Simulation summary

GGA-PBEsol run on ScHf4N4 (No. 87), (001) surface plane, film 6.7 angstroms in thickness finished: specific surface energy = 1.70 J m⁻²
HSE run on ordered Sn0.25Si0.75 (No. 1), V_Si^{0} (site 4 of 6), 32-atom cell, Si-rich growth conditions (remark: doubtful: it includes the strain energy of another functional's geometry) finished: defect formation enthalpy ΔH_f = 3.10 eV
LDA run on Y2Pt5Cu5 (No. 47), V_Pt^{0} (next to 4 Cu, 5 Pt and 3 Y), supercell size: 24 atoms finished: mean density of states in a window of roughly ±0.4 eV centred on E_F = 0.376 states/eV per atom
HSE12s run on CrFeSb4 (No. 10) finished: magnetic moment per atom = 0.73 μB/atom
LDA run on Pt4Ni4Ga (No. 139), (110) surface plane, film 11.1 angstroms in thickness finished: mean density of states in a window of roughly ±0.2 eV centred on E_F = 1.502 states/eV per atom, spin polarization P close to the Fermi level = -21.43 %, highest spin magnetic moment among all atomic sites = 0.308 μB
GGA-PBEsol run on diamond-cubic Ge (Fd-3m), Li substituting for Ge, 6.25% Li finished: mean density of states in a window of roughly ±0.4 eV centred on E_F = 0.202 states/eV per atom
r²SCAN run on TiNb2Mo4Al (No. 166), Cr_Mo (14-fold site), 1 of 16 replaced finished: mean density of states in a window of roughly ±0.4 eV centred on E_F = 0.920 states/eV per atom, spin polarization P close to the Fermi level = -0.76 %, net μ_spin per cell = 2.3 μB, highest spin magnetic moment among all atomic sites = 2.863 μB
optB88-vdW run on WPt3 (Pmmn), (100) surface, 4.5 Å film finished: mean density of states in a window of roughly ±0.2 eV centred on E_F = 0.813 states/eV per atom
GGA-PBEsol run on Cu2HgBr3I (No. 8) finished: computed largest eigenvalue gap in the neighborhood of the Fermi level = 0.266 eV, computed E_LUMO − E_HOMO = 0.266 eV
SevenNet-l3i5 (machine-learned potential) run on FeAsSe (No. 14), (010) surface plane, film 8.7 angstroms in thickness finished: specific surface energy = 0.90 J m⁻²
r2SCAN+SOC run on Nb3MoAl2C2 (No. 156), (11-20) surface plane, film 4.6 angstroms in thickness finished: mean density of states in a window of roughly ±0.2 eV centred on E_F = 0.437 states/eV per atom
r²SCAN run on Cs2MnBr6, (111) film, about 12 Å thick (on the ordered crystal's own axes) finished: highest spin magnetic moment among all atomic sites = 3.258 μB
r²SCAN run on Hf3Ru2NiGa2Al (No. 38) finished: reflectance R at λ = 589 nm = 52.72 %, optical constant n at 589 nm = 3.417, extinction coefficient k at 589 nm = 3.065, optical constant n at 193 nm = 1.514, extinction coefficient k at 193 nm = 2.475
HSE run on MgHfNi4 (No. 216), Hf_Mg^{0}, supercell size: 24 atoms finished: mean density of states in a window of roughly ±0.4 eV centred on E_F = 0.507 states/eV per atom
PBEsol+D3(BJ) run on ordered In0.5Ga0.5S0.5Se0.5 (No. 156), 2D sheet, 2-layer-thick film (remark: doubtful) finished: E_vac − E_VBM = 5.66 eV
GGA-PBEsol run on FePt2Au (R-3m), (11-20) surface, 8.3 Å film finished: magnetic moment per atom = 0.94 μB/atom
HSE run on Be2SiCN4 (No. 82) finished: m_h* (harmonic average over directions) = 0.632 m₀, alloy formation enthalpy from the I-42d parent compounds BeCN2 and BeSiN2 = 77.88 meV atom⁻¹
GGA-PBEsol run on BiGaO3 (No. 14) finished: formation energy from the elements = -1.56 eV atom⁻¹
r²SCAN run on RhPd2Cu5 (No. 69) finished: a = 5.451 Å, b-axis length = 5.452 Å, unit cell dimension c = 13.70 Å
r2SCAN+rVV10 run on Ti2CrPt9 (No. 123), Mo_Cr, 1 of 4 replaced (remark: doubtful) finished: net μ_spin per cell = 11.76 μB
r²SCAN run on MgLaNi2As2 (No. 164), (10-10) surface plane, film 10.7 angstroms in thickness finished: mean density of states in a window of roughly ±0.2 eV centred on E_F = 0.521 states/eV per atom
rev-vdW-DF2 run on Y4C5 (No. 55) finished: mean density of states in a window of roughly ±0.4 eV centred on E_F = 0.363 states/eV per atom
GGA-PBEsol run on Ru2RhAl3 (No. 164) finished: mean density of states in a window of roughly ±0.2 eV centred on E_F = 0.542 states/eV per atom
GGA-PBEsol run on In7P6As (No. 160), Pb_In (site 2 of 7), 1 of 21 replaced (remark: doubtful) finished: net μ_spin per cell = 0.105 μB, highest spin magnetic moment among all atomic sites = 0.014 μB
LDA+U run on RbCaVCl6 (No. 149) finished: highest spin magnetic moment among all atomic sites = 1.981 μB
LDA run on IrPTe (No. 14), (001) surface plane, film 12.1 angstroms in thickness finished: E_vac − E_VBM = 4.99 eV
PET-OMat-S (machine-learned potential) run on Ga2ScIn3N6 (No. 1) finished: polycrystalline shear wave velocity = 3.241 km/s, Debye temperature Θ_D from the average sound velocity = 443.7 K
GW (G0W0 from r2SCAN) run on Rh2O3(II)-type aluminum oxide, Mo_Al, dopant: Mo, 12.5% finished: computed largest eigenvalue gap in the neighborhood of the Fermi level = 4.282 eV, computed E_LUMO − E_HOMO = 4.282 eV; vs lab value: undoped Al2O3 (phase not stated): band gap 9.0 eV (approximate)
TM run on CaMgAu2 (P4/mmm) finished: mean density of states in a window of roughly ±0.2 eV centred on E_F = 0.421 states/eV per atom, mean magnitude of the group velocity on the Fermi surface = 7.731 10⁵ m/s
HSE run on Cs3K2AuAs2 (No. 166), (11-20) surface plane, film 6.0 angstroms in thickness (remark: doubtful: the result may have an error that comes from the set-up or the analysis) finished: computed direct band gap = 0.304 eV
r²SCAN run on W2GeSi3 (Immm) finished: formation energy from the elements = -0.18 eV atom⁻¹
optB88-vdW run on CaPd6As4 (No. 187) finished: mean density of states in a window of roughly ±0.4 eV centred on E_F = 0.546 states/eV per atom